Computed values

Calculations on rhombohedral CoGa(BO3)2 (R-3) with r²SCAN+U yield a dE_g/dP of 17.5 meV/GPa, a calculated volume deformation potential of the band gap aV of -3.86 eV, a calculated dE_g^dir/d ln V of -3.77 eV and a bulk modulus B of 220 GPa.
Calculations on triclinic Mn2NbV3O12 (manganese niobium vanadium oxide) (P1) with r²SCAN+U yield a dE_g/dP of -61.5 meV/GPa, a calculated volume deformation potential of the band gap aV of 5.19 eV, a log-log slope of magnetic moment versus volume of -0.09 and a bulk modulus B of 84.3 GPa.
With r²SCAN+rVV10, we obtain for Cs2YbCl4 (I4/mmm) a dE_g/dP of 124 meV/GPa, a calculated volume deformation potential of the band gap aV of -2.76 eV, a calculated dE_g^dir/d ln V of -2.76 eV and a bulk modulus B of 22.4 GPa.
Calculations on Cu2FeSbO6 (P1) with r²SCAN+U yield a dE_g/dP of -10.9 meV/GPa, a calculated volume deformation potential of the band gap aV of 1.89 eV, a calculated dE_g^dir/d ln V of 1.67 eV, a log-log slope of magnetic moment versus volume of 0.07 and a bulk modulus B of 173 GPa.